| crystal | symmetry | case | functional | remark | result |
|---|---|---|---|---|---|
| amorphous Ga-Zn-O with Ga:Zn = 1:5 | - | O atom (bonded to 1 Ga and 2 Zn; 3.34 Å from the defect) (the lower in coupling of 2 such) at interstitial H (charge +1; as a hydroxyl; nearest metals Zn at 2.4 Å, Ga at 2.5 Å, Zn at 2.6 Å, Zn at 2.6 Å and Zn at 2.8 Å) | HSE06 on r2SCAN geometries | such values missed their lab check; a learned potential made the glass; includes a lasting rearrangement of the glass | oxygen-17 quadrupolar coupling C_Q 4.94 MHz |
| diamond cubic Si | Fd-3m | As on Si's site next to S on Si's site, charge +1, C3v symmetry, atom: the defect's S, with 3 Si as neighbours | r2SCAN meta-GGA | - | Einstein frequency along the stiffest axis (all other atoms fixed) 315 1/cm; Einstein wavenumber along the intermediate principal axis (all other atoms fixed) 311 1/cm; single-atom vibrational frequency in the softest direction with all other atoms frozen 153 1/cm; Einstein wavenumber ν̃_E in the stiffest direction with the remaining atoms held fixed (supercell of 64 sites, one k-point) 316 1/cm |
| a 2-atom Co cluster on bare cubic TaN(100), distorted | - | lowest form found, unreacted with the surface | DFT (PBEsol) | the same calculation in r2SCAN+rVV10 missed its lab check; the intact adatom is only metastable; a soft, vacancy-free slab, unlike the real crystal | Eb/n relative to isolated adatoms (positive = attractive) 0.41 eV; energy cost of splitting off one atom as an isolated adatom 0.82 eV |
| interstitial O₂ molecule in a-InGaZnO of composition In:Ga:Zn = 4:2:3 | - | - | HISS | a learned potential made the glass; not checked against measurements, and a related check on crystals missed | site-to-site standard deviation of the 0/-2 thermodynamic transition level (sites beside voids) 0.27 eV; site-to-site standard deviation of the 0/-1 thermodynamic transition level (sites beside voids) 0.23 eV |
| zinc-blende BP | - | Nb_B defect | HSE06 hybrid DFT | less sure for a partly filled d or f shell; a charge may not be stable | (2+/+) double donor level above the valence band 0.41 eV; (2+/+) double donor level below the conduction band 1.55 eV; (+/0) donor level above the valence band 0.61 eV; (+/0) donor level below the conduction band 1.35 eV |
| tetragonal ZrO₂:Sr,Nb (P42/nmc, 3.12% Sr and 6.25% Nb relative to all cations) | - | no applied stress, one SQS realization with cell contents Zr₂₉Nb₂SrO₆₄ | r2SCAN+rVV10 | - | mean Nb charge state from Bader partitioning, positive for electron loss 2.83 e; mean Zr charge state from Bader partitioning, positive for electron loss 2.70 e; mean Sr charge state from Bader partitioning, positive for electron loss 1.59 e; mean O charge state from Bader partitioning, positive for electron loss -1.34 e |
| gaseous GeH2I2 | - | name: diiodogermane | binary-encounter-Bethe (BEB) theory on G0W0 levels//ωB97X-D3(BJ) | not checked against measurements | ⟨σ_ion v⟩ for Maxwellian electrons at kT_e = 2 eV 7.7e-16 m³/s; ⟨σ_ion v⟩ for Maxwellian electrons at kT_e = 3 eV 5.7e-15 m³/s; ⟨σ_ion v⟩ for Maxwellian electrons at kT_e = 5 eV 3.2e-14 m³/s; ⟨σ_ion v⟩ for Maxwellian electrons at kT_e = 10 eV 1.4e-13 m³/s |
| amorphous Ga-Zn oxide (Ga:Zn = 1:2) | - | Zn atom (bonded to 4 O at 1.90 to 2.00 Å), defect-free, quenched sample 3 | LAK on r2SCAN geometries | such values missed their lab check; a learned potential made the glass | ⁶⁷Zn quadrupole coupling C_Q (eQV_zz/h) 18.7 MHz |
| Zr(C2H5)CpCl2 adsorbed on Al-terminated D023-ZrAl3(110) | - | - | rev-vdW-DF2 | a bond is so stretched that an adsorbate may be little more than its pieces | d_min(Zr–Al), adsorbate Zr to surface Al 3.02 Å; d_min(Zr_ads-Zr_surf) 3.28 Å; d_min(C–Al), adsorbate C to surface Al 2.06 Å; d_min(Cl–Al), adsorbate Cl to surface Al 2.34 Å; longest intra-adsorbate C-C bond length 1.53 Å; d_max(Zr-C) within the adsorbate 2.60 Å |
| gas-phase reaction of VOCl₃ with SiH₃N(CH₃)₂ to give VO(N(CH₃)₂)Cl₂ and SiH₃Cl | - | - | CCSD(T)//ωB97X-D3(BJ) | not checked against measurements | heat of reaction ΔH at 298 K -73.5 kJ mol⁻¹ |
| zinc-blende ZnS | F4̄3m, #216 | V_S defect, charge +2, atom: Zn with 3 S at 2.25 Å, 2.9 Å from the defect | r2SCAN meta-GGA | - | net Bader charge on Zn in the ground state 0.91 e; change in Zn Bader charge relative to the perfect crystal -0.03 e |
| wurtzite AlN with Be on 12.5% of the cation sites and Ge on 12.5% of the cation sites | - | stress-free, one quasi-random Al36Be6Ge6N48 cell, uniform polarization reversal through the layered hexagonal structure | r2SCAN+rVV10 | this method missed its lab check; real films switch at far lower fields | Ec,int from the path's maximum slope, forward direction 32.9 MV/cm; intrinsic coercive field from the maximum slope of the switching path, backward 32.6 MV/cm |
| the product complex of the gas-phase abstraction Co(tmeda)Cl2 + OH → Co(CH3N(CH2)CH2CH2N(CH3)CH3)Cl2 + H2O | - | triplet; tmeda: tetramethylethylenediamine | r2SCAN-D4//ωB97X-D3(BJ) | not checked against measurements; spin-contaminated | H_rel (298 K, separated reactants as zero) -215.2 kJ mol⁻¹ |
| monoclinic HfO2 | P21/c | Zr on Hf's site next to interstitial N, charge +2, spin 1/2, about C1 symmetry, nucleus: Zr with 7 O at 2.07 to 2.29 Å and 1 N at 2.40 Å, part of the defect, 2.4 Å from the atom with the most spin | r2SCAN on HSE06 geometries | the isotropic part lacks core polarization; in a test radical the isotropic part was over 25% off the all-electron value | ⁹¹Zr dipolar hyperfine term T (A∥ = a_iso + 2T) 0.67 MHz |
| α-cristobalite SiO₂(101) slab bearing 4.9 single silanols (≡Si-OH) per square nanometer of surface | - | band of the Si-O stretch of OH bonded to Si (mixed with the motion of the slab's own bonds; 3 modes per cell) at the reacting site after the step Mo(CO)6 → Mo(CO)5* + CO, supercell cross-section 1.6 nm² | r2SCAN+rVV10 | such values missed their lab check in r2SCAN+rVV10; the product may have lower forms | lowest harmonic frequency in the band 926 1/cm; highest harmonic frequency in the band 967 1/cm |
| YAl | Cmcm, #63 | anti-site disordering, LRO parameter 0.75, ordered = 1, random = 0 | DFT (PBEsol) | even the perfect host changes shape in PBEsol, so it may not keep this structure; the lattice partly rebuilt itself on relaxing; a cell changed shape, which a film might not allow | Fermi-level DOS per atom 0.91 states/(eV atom); ΔE per atom with respect to the ideal crystal 0.099 eV per atom |
| third intermediate in the aqueous cleavage of the Ge-O bond of GeF3-OSi(OH)3 (a cluster model of a silicate of Ge) by HF with H3O⁺ | - | 3 further explicit waters, etchant at 1 mol/L, its parts already together, associative path; at this point: adduct | B3LYP-D4/C-PCM | - | Ge–O distance to the leaving group 2.003 Å |
| the first transition state in the aqueous cleavage of the Ge-Si bond of GeH2(OH)-SiH3 (a cluster model of SiGe) by water (helped by H3PO4) | - | 3 further explicit waters, etchant at 1 mol/L, direct path with no adduct; at this point: Ge-O forms, Ge-Si breaks and H transfer | ωB97M-V/SMD//B3LYP-D4 | - | Ge(central)–Si(leaving) Wiberg index 0.17; q_IAO(central Ge) 1.12 e; leaving Si atom charge (IAO) -0.27 e; Wiberg bond order (WBO) of the forming germanium–oxygen bond 0.66 |
| C_O defect near the interface between amorphous HfO₂ and the amorphous InGa₃Zn₂O₈ beneath it | - | d_int = 1.9 Å (in a-InGa₃Zn₂O₈, from interface #1) | r2SCAN meta-GGA | one site in one model; one charge is only metastable; the glass itself may hold the carrier; includes a wider rearrangement of the stack; an unsure charge correction; the same calculation in HSE06 missed its lab check | Fermi level above the amorphous InGa₃Zn₂O₈ VBM at which charge states +6 and +4 have equal formation energy 2.04 eV |
| (0001) surface of AlN, three quarters of its topmost aluminum atoms capped by OH and the remainder by H₂O, following adsorption of 8.0 HCl per square nanometer | - | 1.00 nm^2 surface supercell | RPBE//r2SCAN+rVV10 | a rebuilt layer, which a real surface needn't reach; the polar slab has an unscreened field; the starting surface has a lower form | E_vac(modified) − E_vac(unmodified), each relative to the potential deep in the slab 1.51 eV |
| S_Ti defect at a depth of 4.5 Å in Si-terminated C49-TiSi₂(021) | - | axes a < c < b, S shifts off its nominal site | rev-vdW-DF2 | this method missed its lab check on pure metals; the real surface would probably be partly covered by its own adatoms; metastable, as a structure with a displaced host atom lies lower | ΔE for host + H₂S(g) → host with S replacing one Ti + H₂(g) + Ti(s) 3.70 eV |
| wurtzite GaN | P63mc | P on N's site next to interstitial N, charge +1, C1 symmetry, local vibrational mode: the 2nd highest of 6 found about its light atoms | HSE06 at r2SCAN's lattice | may lie within the host's longitudinal optical band | vibrational frequency in the harmonic approximation 761 1/cm |
| H-covered Al0.5Ga0.5N(0001) | - | reaction H* + H* → H2(g) (recombinative desorption) at two neighbouring top atoms (Ga-H and Ga-H), H on three top atoms in four, 1.02 nm² cell | HSE06-D3(BJ)//r2SCAN+rVV10 | its k-points omit Γ, so the gap may be too wide; one random arrangement of the alloy | calculated electronic gap of the thin slab model with its surface states prior to the reaction step 4.51 eV; vacuum-aligned highest occupied eigenvalue of the initial slab -8.21 eV; E_LUMO of the slab vs. vacuum (before the step) -3.70 eV; calculated thin-slab band gap including surface states at the transition state 1.88 eV; calculated final-state band gap Eg of the thin slab (with surface states, without any gas-phase product) 1.98 eV; highest occupied orbital energy E_HOMO of the reacted slab (vacuum level at zero, any gaseous product desorbed) -5.88 eV |
| HCHO(ads) → CH₂(ads) + O(ads) on Ru(0001) at a CH₂CHCHCH₂ precoverage of 2.0 nm⁻² | - | cell cross-section 1.02 nm^2 | optB88-vdW//rev-vdW-DF2 | the same calculation in rev-vdW-DF2 missed its lab check on clean surfaces' barriers | activation barrier relative to the adsorbed reactant 0.91 eV; reverse Ea relative to isolated adsorbed products 1.79 eV; change in transition-state energy from the clean surface, with both energies relative to the gas -0.02 eV |
| a-InGaZnO (In:Ga:Zn = 1:3:6) | - | O atom (bonded to 1 In and 3 Zn; 2.70 Å from the defect) at an O vacancy holding one H (charge +1; as H on metal; the missing O was bonded to 3 In and 1 Zn; nearest metals In at 2.2 Å, In at 2.5 Å, Zn at 2.5 Å, In at 2.5 Å and In at 3.0 Å) | r2SCAN meta-GGA | not checked against measurements; a learned potential made the glass; without the cell's charged background, about 0.2 eV higher per unit of positive charge; with the core hole its sign may differ | initial-state ΔBE(O 1s) vs. the O mean in the defect-free film 0.60 eV; initial-state O 1s core-level shift (CLS) from the same atom's binding energy in the pristine structure 0.32 eV |
| amorphous In-Ga-O with In:Ga = 2:1 | - | O vacancy (charge +1; the missing O was bonded to 2 In and 1 Ga; nearest metals Ga at 1.8 Å, In at 2.1 Å, In at 2.3 Å, In at 3.2 Å and Ga at 3.3 Å) | HSE06 hybrid DFT | not checked against measurements; a learned potential made the glass; the structure isn't a minimum in HSE06; it may ionize in a larger cell | energy with respect to the mean of the two adjacent charge states (positive means this state is never stable) 0.89 eV |
| lone Co adatom on two epitaxial Ni monolayers strained to the in-plane lattice of the underlying Cu(100) | - | - | DFT (PBEsol) | the added element's arrangement is assumed | shortest distance to an Ni atom at the transition state of the lowest-barrier hop 2.13 Å; transition-state height above the clean surface's topmost atom, for the lowest-barrier hop 1.53 Å; Bader charge at the saddle point of the lowest-barrier hop 0.19 e; magnitude of the adatom's Hirshfeld spin moment at the transition state of the lowest-barrier hop 2.15 μB |
| Zn2SnO4 (P4122) with Ge on 12.5% of the Zn sites (3.1×10²¹ cm⁻³) | - | periodic array of neutral dopants, site beside 4 O, at the undoped r2SCAN lattice, site symmetry 2, no spin-orbit coupling | r2SCAN meta-GGA | not checked against measurements; another form is close in energy, and other methods may prefer it | calculated first moment of the Ge s gap-state energy referenced to the VBM 1.95 eV; calculated Ge s gap-state band bottom, measured from the valence-band maximum 1.04 eV; calculated top of the Ge s level in the gap above the valence band edge 2.42 eV; occupation of the in-gap Ge s state 100 %; Ge-projected weight of the Ge s-derived gap state 31 % |
| beta-Si₃N₄ | P6₃/m, #176 | Pd_Si defect, charge +1, spin 1/2, about Cs symmetry, nucleus: N with 3 Si at 1.73 to 1.74 Å, 4.51 Å from the atom with the most spin, mean of 2 alike | HSE06 hybrid DFT | - | principal component of A(¹⁴N) with the smallest absolute value 1.91 MHz; intermediate-magnitude principal value of the ¹⁴N hyperfine tensor 1.98 MHz; largest-magnitude principal value of the ¹⁴N hyperfine tensor 7.98 MHz; part of the ¹⁴N hyperfine constant a_iso due to core-electron spin polarization -1.92 MHz |
| BN | F4̄3m, #216 | C_B-C_N associate, charge +1, spin 1/2, about Cs symmetry, nucleus: C with 1 C at 1.50 Å and 3 N at 1.51 to 1.52 Å, part of the defect, 1.5 Å from the atom with the most spin | HSE06 hybrid DFT | - | isotropic ¹³C hyperfine coupling constant -16.6 MHz; b(¹³C) (where A∥ = a + 2b) 0.74 MHz; Voronoi spin population of the atom -0.005 electrons; net s-electron spin within the atom's projector augmented-wave sphere -0.003 electrons; PAW-sphere p spin population of the atom -0.010 electrons |
| a-InGaZnO (In:Ga:Zn = 2:1:2) | - | Zn atom (bonded to 4 O; 3.54 Å from the defect) at interstitial H (charge +1; as a hydroxyl; nearest metals Zn at 2.5 Å, Zn at 2.6 Å, In at 2.8 Å, In at 2.8 Å and In at 3.2 Å) | r2SCAN meta-GGA | such values missed their lab check; a learned potential made the glass; includes a lasting rearrangement of the glass | ⁶⁷Zn quadrupole coupling C_Q (eQV_zz/h) 21.4 MHz; asymmetry ηQ of the quadrupole coupling tensor 0.45 |
| reaction SiH3N(CH3)2* → N(CH3)2* + SiH3* on Ni-terminated δ-Ni2Si(100) (axes b < a < c) precovered with 5.7 CO per nm² | - | cell cross-section 1.05 nm^2 | harmonic transition-state theory on optB88-vdW//rev-vdW-DF2 | the same calculation in rev-vdW-DF2 missed its lab check on clean surfaces' barriers; the layer rearranges into a higher form than its reference, and a lower one may exist; an adsorbed state may be short-lived; it may split as it lands; only an estimate, as no saddle converged; may be too fast, as any rise to the separated fragments isn't counted | log10(kf/s⁻¹) at 200 °C 2.5; log10(kf/s⁻¹) at 300 °C 4.2; log10(kf/s⁻¹) at 400 °C 5.3 |